Simulation summary

Crystal & Case & Functional & Remark & Result \\
\hline
gas-phase reaction HfCl2(NMe2)2 → HfCl2(NMe2) + NMe2 & - & ωB97M-V//PBE0-D3(BJ) & not checked against measurements & bond dissociation enthalpy (BDE) at 298 K 396.1 kJ mol⁻¹; free energy change ΔG for the reaction at 298 K, 1 bar 342 kJ mol⁻¹; free energy change ΔG for the reaction at 500 K, 1 bar 304 kJ mol⁻¹; free energy change ΔG for the reaction at 700 K, 1 bar 267 kJ mol⁻¹ \\
gas-phase reaction SnCl3(OMe) → SnCl2(OMe) + Cl & - & CCSD(T)//PBE0-D3(BJ) & - & bond dissociation enthalpy (BDE) at 298 K 350.7 kJ mol⁻¹ \\
gas-phase reaction Ti(NMe2)3(hfac) → Ti(NMe2)3 + hfac & hfac: hexafluoroacetylacetonato & ωB97M(2)//PBE0-D3(BJ) & not checked against measurements & bond dissociation enthalpy (BDE) at 298 K 483.1 kJ mol⁻¹ \\
gas-phase reaction AsH2(SMe) → AsH2 + SMe & - & ωB97M-V//PBE0-D3(BJ) & not checked against measurements & bond dissociation enthalpy (BDE) at 298 K 237.1 kJ mol⁻¹; free energy change ΔG for the reaction at 298 K, 1 bar 191 kJ mol⁻¹; free energy change ΔG for the reaction at 500 K, 1 bar 159 kJ mol⁻¹; free energy change ΔG for the reaction at 700 K, 1 bar 128 kJ mol⁻¹ \\
gas-phase reaction YCp2(NHtBu) → YCp2 + NHtBu & - & CCSD(T)//PBE0-D3(BJ) & not checked against measurements; the program warned about an electronic state & bond dissociation enthalpy (BDE) at 298 K 393.4 kJ mol⁻¹ \\
the gas-phase reaction InBr3(SMe2) → InBr3 + Me2S & - & ωB97M(2)//PBE0-D3(BJ) & this method missed its lab check & bond dissociation enthalpy (BDE) at 298 K 105.6 kJ mol⁻¹ \\
the gas-phase reaction GaH2I → GaH2 + I & - & r2SCAN-D4//PBE0-D3(BJ) & not checked against measurements & bond dissociation enthalpy (BDE) at 298 K 314.1 kJ mol⁻¹ \\
gas-phase reaction HfCl4(NHMe2) → HfCl4 + HNMe2 & - & CCSD(T)//PBE0-D3(BJ) & not checked against measurements & bond dissociation enthalpy (BDE) at 298 K 112.1 kJ mol⁻¹ \\
gas-phase reaction ZnEt2(NH2Me) → ZnEt2 + MeNH2 & - & r2SCAN-D4//PBE0-D3(BJ) & not checked against measurements & bond dissociation enthalpy (BDE) at 298 K 42.5 kJ mol⁻¹ \\
the gas-phase reaction TiMeCl3 → TiMeCl2 + Cl & - & ωB97M-V//PBE0-D3(BJ) & - & bond dissociation enthalpy (BDE) at 298 K 393.4 kJ mol⁻¹; free energy change ΔG for the reaction at 298 K, 1 bar 348 kJ mol⁻¹; free energy change ΔG for the reaction at 500 K, 1 bar 318 kJ mol⁻¹; free energy change ΔG for the reaction at 700 K, 1 bar 289 kJ mol⁻¹ \\
gas-phase reaction Sb(OSiMe3)3 → Sb(OSiMe3)2 + OSiMe3 & - & ωB97M(2)//PBE0-D3(BJ) & not checked against measurements & bond dissociation enthalpy (BDE) at 298 K 408.7 kJ mol⁻¹ \\
gas-phase reaction LaF2 → LaF + F & - & PBE0-D3(BJ) & not checked against measurements & bond dissociation enthalpy (BDE) at 298 K 641.0 kJ mol⁻¹; entropy of reaction at 298 K and 1 bar 102 J/(mol K) \\
gas-phase reaction FeF3 → FeF2 + F & - & ωB97M-V//PBE0-D3(BJ) & unsure, as CCSD(T) disagrees & bond dissociation enthalpy (BDE) at 298 K 326.7 kJ mol⁻¹; free energy change ΔG for the reaction at 298 K, 1 bar 292 kJ mol⁻¹; free energy change ΔG for the reaction at 500 K, 1 bar 268 kJ mol⁻¹; free energy change ΔG for the reaction at 700 K, 1 bar 244 kJ mol⁻¹ \\
gas-phase reaction AsMeCl2 → AsCl2 + Me & - & CCSD(T)//PBE0-D3(BJ) & - & bond dissociation enthalpy (BDE) at 298 K 262.8 kJ mol⁻¹ \\
gas-phase reaction RhCp(CO)(NMe3) → RhCp(NMe3) + CO & - & ωB97M-V//PBE0-D3(BJ) & not checked against measurements; unsure, as CCSD(T) disagrees & bond dissociation enthalpy (BDE) at 298 K 200.2 kJ mol⁻¹; free energy change ΔG for the reaction at 298 K, 1 bar 145 kJ mol⁻¹; free energy change ΔG for the reaction at 500 K, 1 bar 107 kJ mol⁻¹; free energy change ΔG for the reaction at 700 K, 1 bar 70 kJ mol⁻¹ \\
gas-phase reaction Cu(acac)(vtms) → Cu(acac) + SiMe3(vinyl) & acac: acetylacetonato, vtms: vinyltrimethylsilane & ωB97M-V//PBE0-D3(BJ) & this method missed its lab check & bond dissociation enthalpy (BDE) at 298 K 159.9 kJ mol⁻¹; free energy change ΔG for the reaction at 298 K, 1 bar 105 kJ mol⁻¹; free energy change ΔG for the reaction at 500 K, 1 bar 65 kJ mol⁻¹; free energy change ΔG for the reaction at 700 K, 1 bar 26 kJ mol⁻¹ \\
gas-phase reaction CaBr2 → CaBr + Br & - & r2SCAN-D4//PBE0-D3(BJ) & not checked against measurements & bond dissociation enthalpy (BDE) at 298 K 431.4 kJ mol⁻¹ \\
gas-phase reaction Sn(acac)2 → Sn(acac) + acac & acac: acetylacetonato & CCSD(T)//PBE0-D3(BJ) & not checked against measurements & bond dissociation enthalpy (BDE) at 298 K 350.5 kJ mol⁻¹ \\
gas-phase reaction HfBr3 → HfBr2 + Br & - & r2SCAN-D4//PBE0-D3(BJ) & not checked against measurements & bond dissociation enthalpy (BDE) at 298 K 455.7 kJ mol⁻¹ \\
gas-phase reaction S(OtBu)2 → S(OtBu) + OtBu & - & ωB97M-V//PBE0-D3(BJ) & not checked against measurements & bond dissociation enthalpy (BDE) at 298 K 271.7 kJ mol⁻¹; free energy change ΔG for the reaction at 298 K, 1 bar 212 kJ mol⁻¹; free energy change ΔG for the reaction at 500 K, 1 bar 168 kJ mol⁻¹; free energy change ΔG for the reaction at 700 K, 1 bar 126 kJ mol⁻¹ \\
the gas-phase reaction Si(vinyl)(NMe2)3 → Si(NMe2)3 + vinyl & - & CCSD(T)//PBE0-D3(BJ) & not checked against measurements & bond dissociation enthalpy (BDE) at 298 K 422.7 kJ mol⁻¹ \\
gas-phase reaction SnH2 → SnH + H & - & PBE0-D3(BJ) & spin-orbit coupling is treated only roughly & bond dissociation enthalpy (BDE) at 298 K 244.2 kJ mol⁻¹; entropy of reaction at 298 K and 1 bar 98 J/(mol K) \\
gas-phase reaction Hf(OSiMe3)4 → Hf(OSiMe3)3 + OSiMe3 & - & PBE0-D3(BJ) & not checked against measurements & bond dissociation enthalpy (BDE) at 298 K 567.2 kJ mol⁻¹; entropy of reaction at 298 K and 1 bar 216 J/(mol K) \\
gas-phase reaction HfCl4(PH3) → HfCl4 + PH3 & - & PBE0-D3(BJ) & not checked against measurements & bond dissociation enthalpy (BDE) at 298 K 45.0 kJ mol⁻¹; entropy of reaction at 298 K and 1 bar 133 J/(mol K) \\
gas-phase reaction Li(OMe) → Li + OMe & - & ωB97M(2)//PBE0-D3(BJ) & not checked against measurements & bond dissociation enthalpy (BDE) at 298 K 368.4 kJ mol⁻¹ \\
the gas-phase reaction MgCp(SiMe3) → MgCp + SiMe3 & - & r2SCAN-D4//PBE0-D3(BJ) & not checked against measurements & bond dissociation enthalpy (BDE) at 298 K 215.9 kJ mol⁻¹ \\
gas-phase reaction ZnF(OH) → ZnF + OH & - & PBE0-D3(BJ) & not checked against measurements & bond dissociation enthalpy (BDE) at 298 K 388.3 kJ mol⁻¹; entropy of reaction at 298 K and 1 bar 140 J/(mol K) \\
gas-phase reaction GeH3(NHtBu) → GeH3 + NHtBu & - & r2SCAN-D4//PBE0-D3(BJ) & not checked against measurements & bond dissociation enthalpy (BDE) at 298 K 296.8 kJ mol⁻¹ \\
gas-phase reaction Pd(CO)3 → Pd(CO)2 + CO & - & r2SCAN-D4//PBE0-D3(BJ) & not checked against measurements & bond dissociation enthalpy (BDE) at 298 K 92.7 kJ mol⁻¹ \\
the gas-phase reaction Zn(CH2Ph)Cl → ZnCl + CH2Ph & - & CCSD(T)//PBE0-D3(BJ) & the same calculation in ωB97M-V missed its lab check & bond dissociation enthalpy (BDE) at 298 K 274.1 kJ mol⁻¹ \\
gas-phase reaction BeCl2 → BeCl + Cl & - & ωB97M(2)//PBE0-D3(BJ) & not checked against measurements & bond dissociation enthalpy (BDE) at 298 K 531.3 kJ mol⁻¹ \\
gas-phase reaction Ti(NMe2)4(NCMe) → Ti(NMe2)4 + MeCN & NCMe: acetonitrile & ωB97M-V//PBE0-D3(BJ) & not checked against measurements; a ligand is only loosely held & bond dissociation enthalpy (BDE) at 298 K 19.6 kJ mol⁻¹; free energy change ΔG for the reaction at 298 K, 1 bar -23 kJ mol⁻¹; free energy change ΔG for the reaction at 500 K, 1 bar -53 kJ mol⁻¹; free energy change ΔG for the reaction at 700 K, 1 bar -84 kJ mol⁻¹ \\